First-principles data

Calculations on ScSbO4 (C2/m) with GGA-PBEsol (remark: without LO-TO splitting) yield a top optical phonon of 838 cm-1.